Calculated properties

Task: estimate the r2SCAN+D3(BJ) result for the (110) surface of zinc-blende BP [F-43m] (16.0 Å film).
Answer: ionization energy 5.7 eV

Task: estimate the PBE+D3(BJ) result for a sheet of GaInSeTe [R3m] (2 layers) (remark: doubtful).
Answer: ionization energy 4.8 eV

Task: estimate the GGA-PBEsol result for a (110) slab of CdO [F$\bar{4}$3m] (5.4 Å film).
Answer: ionization energy 5.6 eV

Task: estimate the GGA-PBE result for a (001) slab of Ge$_2$O$_6$Sn [C2/c] (5.3 Å film).
Answer: ionization energy 6.9 eV

Task: estimate the PBE+D3(BJ) result for a (100) slab of tetragonal GeO$_2$ (8.9 Å film).
Answer: ionization energy 8.4 eV

Task: estimate the LDA result for the (010) surface of In3P2As [Imm2] (6.3 Å film).
Answer: ionization energy 5.2 eV

Q: What does LDA give for a (11$\bar{2}$0) slab of Cl$_2$CsI [R$\bar{3}$m] (9.0 Å film)?
A: The ionization energy is 5.8 eV.

Task: estimate the HSE result for a (110) slab of tetragonal zircon BiO$_4$V [I4$_1$/amd] (7.8 Å film).
Answer: ionization energy 8.4 eV

Task: estimate the r²SCAN result for the (100) surface of GeSi3 [Pmn21] (3.9 Å film, hydrogen-capped).
Answer: ionization energy 5.8 eV

Task: estimate the r2SCAN+rVV10 result for the (11-20) surface of PbSnSSe [R3m] (6.4 Å film).
Answer: ionization energy 4.3 eV

Task: estimate the LAK result for the (010) surface of CsHClF [Ima2] (6.9 Å film).
Answer: ionization energy 7.2 eV

When the (110) surface of InP (F-43m) is measured, the ionisation energy is 5.69 eV (zincblende, (110) face, 300 K, photoemission).
Q: What does PBE0@PBE give for a (110) slab of InP (6.2 Å film)?
A: The ionization energy is 5.9 eV.